First-principles data

Q: What does G₀W₀@r²SCAN, before the exciton give for Y(BH₄)Br₂ in I222?
A: The computed band gap by G0W0, before the exciton is 5.81 eV.

Task: estimate the G₀W₀@r²SCAN, before the exciton result for Cs2NaInBr6 in Fm-3m.
Answer: computed band gap by G0W0, before the exciton 4.49 eV

Task: estimate the G₀W₀@r²SCAN, before the exciton result for Na₃Mg₂SbO₆ in C2/m.
Answer: computed band gap by G0W0, before the exciton 6.42 eV

Q: What does G₀W₀@r²SCAN, before the exciton give for YTh₂SiN₅ in P-4c2?
A: The computed band gap by G0W0, before the exciton is 2.75 eV.

Task: estimate the G₀W₀@r²SCAN, before the exciton result for Cs₃PO₃Se in P2₁/m.
Answer: computed band gap by G0W0, before the exciton 5.77 eV

Q: What does G₀W₀@r²SCAN, before the exciton give for NaH₂BS₃O₁₂ in P1?
A: The computed band gap by G0W0, before the exciton is 10.23 eV.

Task: estimate the G₀W₀@r²SCAN, before the exciton result for double perovskite Ba₂YSbO₆.
Answer: computed band gap by G0W0, before the exciton 6.33 eV

Q: What does G₀W₀@r²SCAN, before the exciton give for ZrNBr (zirconium nitride bromide) in Pmmn?
A: The computed band gap by G0W0, before the exciton is 3.14 eV.

Task: estimate the G₀W₀@r²SCAN, before the exciton result for Ba₂ZnB₆O₁₂ in P-1.
Answer: computed band gap by G0W0, before the exciton 7.28 eV

Task: estimate the G₀W₀@r²SCAN, before the exciton result for Ba₂CaB₆O₁₂ in R-3.
Answer: computed band gap by G0W0, before the exciton 8.17 eV

Q: What does G₀W₀@r²SCAN, before the exciton give for CsRbBr₂ in R-3m?
A: The computed band gap by G0W0, before the exciton is 7.29 eV.

Q: What does G₀W₀@r²SCAN, before the exciton give for YInCl₄ in C2/c?
A: The computed band gap by G0W0, before the exciton is 5.61 eV.